Q: What does vdW-DF give for NbP$_{2}$ (Immm, no. 71)?
A: The average volume per atom is 17 A^3/atom.

Q: What does PBEsol give for Li2RaGeSe4 (I-42m) (+0.8% biaxial strain in the (001) plane)?
A: The average volume per atom is 26 A^3/atom.